First-principles data

Ru3WNb2Ti2 (P4mm), P4mm atomic arrangement with 17% mixed pairs / MS-PBEl / density of states within about 0.4 eV of the Fermi energy 0.586 states/eV per atom